DFT results

GGA-PBE run on Sn3GeSSe7, sheet, -1% biaxial strain in its plane (remark: doubtful) finished: electron affinity = 5.42 eV